First-principles data

[rev-vdW-DF2//r²SCAN+rVV10] TaCl5 on the (101) surface of α-cristobalite SiO2 carrying 4.9 F atoms per nm², associative (non-dissociative) adsorption at 0.61 nm⁻² (remark: not checked against measurements): binding energy to the surface (negative if bound) = -0.41 eV
[LDA on r²SCAN+rVV10 geometries] a free-standing (10-10) film of 7 cation layers cut from α (corundum, R-3c) Ga2O3, indexed on a 5.0 × 5.0 × 13.4 Å cell, bare (remark: not checked against measurements; it may have no barrier to the lower form; only metastable): E_surf (mean of both faces) = 1.87 J/m², ΔE vs. bulk β (C2/m) = 554.3 meV per cation, absolute value of the vacuum-level discontinuity across the film = 0.00 eV
[r²SCAN+rVV10] InN(0001)-2×2, N adatom structure, H-covered, reaction CH3(g) + H* → CH4(g) (abstraction by a radical) at a surface N adatom, A = 1.30 nm² per surface cell (remark: not checked against measurements; an electron probably moves on adsorption; the surface has already gained unpaired spins): adsorption energy prior to reaction, negative for binding = -0.85 eV
[ωB97M-V/SMD//B3LYP-D4] SnF3-NHSn(OH)3 + H2O reaction (aq, Sn–N cleavage, cluster model of oxidized Sn nitride surface), hydrolysis in pure water, 3 additional explicit water molecules (remark: this method missed its lab check; the change with temperature is unreliable; the metal has fewer neighbors than in many solids, so may react far more easily than its film; the metal may hold too few waters; ωB97M-V's barriers on metals are below measured ones; forms with a further bridge, which can be much lower, were left out): Gibbs free energy barrier at 80 °C (largest rise from the reactants or any preceding minimum) = 84.1 kJ mol⁻¹, log10 of the Eyring rate constant per bond (s⁻¹) in pure water at 80 °C = 0.4, Gibbs free energy barrier at 160 °C (largest rise from the reactants or any preceding minimum) = 84.2 kJ mol⁻¹, log10 of the Eyring rate constant per bond (s⁻¹) in pure water at 160 °C = 2.8
[rev-vdW-DF2] transition state for diffusion of H into the Al-terminated γ-TiAl(110) surface, indices of the four-atom cell, the most weakly bound atom of an adsorbed layer of 10.2 H atoms/nm² (7 per cell), with the others left on the surface, between its most stable site up to 2.15 Å deep and that 2.15 to 5 Å deep: perpendicular height of hydrogen measured from the outermost atoms of the clean surface = -4.69 Å, shortest H–Al distance = 1.71 Å, shortest H–Ti distance = 1.73 Å, distance from H to its nearest H neighbor in the adlayer = 4.78 Å, Bader net atomic charge Q(H) = -0.88 e
[LC-ωPBE-D3(BJ)/SMD//B3LYP-D4] aqueous cleavage of the Si-O bond of Si(C(CH3)3)(OH)2-OSiH3 (a cluster model of a low-k film or a silane's monolayer) by water, +3 explicit H2O, pure H2O, associative (remark: this method missed its lab check): complexation free energy at 25 °C (reactant complex minus separated reactants) = 11.1 kJ mol⁻¹, Gibbs free energy of the intermediate (adduct) relative to the separated reactants at 25 °C = 121.0 kJ mol⁻¹, ΔG(separated reactants → product complex) at 25 °C = 28.4 kJ mol⁻¹
[DD-PBE0 on HSE06 geometries] hafnium silicate (space group I41/amd, no. 141), O-site vacancy paired with a substitutional Ti impurity at the Hf site, charge -1, spin 1/2, about Cs symmetry, nucleus: Ti with 7 O at 2.11 to 2.27 Å, part of the defect and with the most spin (remark: not checked against measurements): e²qQ/h of ⁴⁷Ti = 61.1 MHz
[rev-vdW-DF2] dissociation of adsorbed MoO2Cl2 into adsorbed MoOCl2 and O on CH3-precovered Mo(321) (7.2 CH3 per nm²), in-plane cell area 1.11 nm² (remark: the saddle has no imaginary mode on a rigid slab; the layer rearranges into a higher form than its reference, and a lower one may exist; the search may have missed a lower arrangement of the layer): breaking Mo-O bond distance at the TS = 2.91 Å, Bader charge on the adsorbate in the transition state (net) = -2.40 e, ZPE(TS) − ZPE(reactant state) = -0.02 eV